Task: estimate the HSE result for SrMgBe4N4 (No. 103).
Answer: magnetization M 0.00 μ_B/atom

Q: What does r²SCAN give for the (100) face of SrZn12 (No. 139)?
A: The specific surface energy is 0.92 J/m^2.

Q: What does r²SCAN give for Hf3Pb2C2 (No. 166)?
A: The elongation of the crystal's equilibrium form is 1 and the Wulff area ratio A_{hkl}/A_total for the dominant form is 75 %.

Task: estimate the HSE result for GaHf7Ge15AsO48 (No. 1).
Answer: calculated energy band gap 4.36 eV

Q: What does HSE give for PbHfO4 (No. 18)?
A: The calculated smallest valence-to-conduction band separation at the same k-point is 2.82 eV.

Q: What does r2SCANh give for Ga16BiAs15 (No. 115)?
A: The calculated energy band gap is 1.11 eV.

Q: What does r2SCAN+rVV10 give for TiSnO4 (P2/c)?
A: The mass per unit volume is 5.83 g/cc, the signed distance to the hull of all other phases (positive above) is 15 meV atom⁻¹ and the cohesion energy is 5.95 eV atom⁻¹.

Task: estimate the r²SCAN result for Sr3Ag9S8 (No. 164).
Answer: ΔH_f -0.78 eV atom⁻¹

Task: estimate the r²SCAN result for Y2MnOs3 (No. 194).
Answer: bulk modulus B 172 GPa

Task: estimate the r²SCAN result for La4O5Te (No. 164).
Answer: ΔH_f -3.42 eV atom⁻¹

Q: What does LDA give for Co3NiSi8 (Pm-3m)?
A: The shear modulus μ is 84 GPa and the Young modulus is 222 GPa.

Task: estimate the r2SCAN+rVV10 result for Cs4Pt3O3(TeO3)2 (No. 157).
Answer: shear modulus μ 9 GPa and Young modulus 25 GPa